Simulation summary

1. hexagonal Sc3Al4Ge2 (P-62m), with the lattice vectors of Y3Al4Ge2: LDA D(E) averaged from about 0.2 eV below to about 0.2 eV above E_F 0.549 states/eV per atom
2. orthorhombic LaIrPt (Imma): r2SCAN D(E) averaged from about 0.2 eV below to about 0.2 eV above E_F 0.642 states/eV per atom, ħω_p (directional average) 3.811 eV, directionally averaged resistivity–mean free path product 14.42 10⁻¹⁶ Ω m²
3. laitakarite (Bi4Se2S), pressurized to 1.5 GPa: LDA D(E) averaged from about 0.2 eV below to about 0.2 eV above E_F 0.105 states/eV per atom
4. NiAs-type palladium monotelluride, ε_biax = +1% in the (0001) plane, all other strains zero: PBEsol D(E) averaged from about 0.2 eV below to about 0.2 eV above E_F 0.519 states/eV per atom, ⟨v_F⟩ 5.845 10⁵ m/s, strain energy per atom 3.362 meV/atom, avg. in-plane stress (+ = tension) 2.518 GPa
5. cubic Ti3Sn (Pm-3m), +0.5% strain applied along the [111] axis: PBEsol D(E) averaged from about 0.2 eV below to about 0.2 eV above E_F 1.460 states/eV per atom, strain energy per atom 0.307 meV/atom, stress along the uniaxial loading direction (positive for tension) 1.101 GPa
6. monoclinic Al2C3 (C2/m), with the lattice vectors of Mg2C3: PBEsol D(E) averaged from about 0.2 eV below to about 0.2 eV above E_F 0.318 states/eV per atom
7. rhombohedral Al3B2NAs4 (R3m): vdW-DF-cx D(E) averaged from about 0.2 eV below to about 0.2 eV above E_F 0.064 states/eV per atom
8. rhombohedral TiMo2Si2C5 (R3m): AM05 D(E) averaged from about 0.2 eV below to about 0.2 eV above E_F 0.422 states/eV per atom
9. tetragonal ScIr2Ga2 (I4/mmm), with the lattice vectors of LaIr2Ga2: r2SCAN D(E) averaged from about 0.2 eV below to about 0.2 eV above E_F 0.471 states/eV per atom
10. Cd4SeTe3 (Cmmm), on the lattice of Ca4SeTe3: WC D(E) averaged from about 0.2 eV below to about 0.2 eV above E_F 0.543 states/eV per atom
11. MgNi2Cu3 (P6/mmm): HSE06 (remark: doubtful: the k-mesh, or the interpolation on it, may be too coarse) D(E) averaged from about 0.2 eV below to about 0.2 eV above E_F 0.292 states/eV per atom
12. tetragonal SrYSi (P4/nmm): HSE06 D(E) averaged from about 0.2 eV below to about 0.2 eV above E_F 0.818 states/eV per atom